{"compound": "O vacancy with added NH near the interface of SiO2 on relaxed Si0.25Ge0.75(001)", "system": "0.0 angstroms inside the SiO2 (amorphous) from interface 1", "method": "HSE06", "remark": "one site in one model; a metastable level; the passivant doesn't stay bonded at the defect; its rebonding leaves an atom further out short of a bond; this method missed its lab check", "energy of the -1/-2 transition level relative to the valence-band edge of Si0.25Ge0.75 [eV]": 0.43}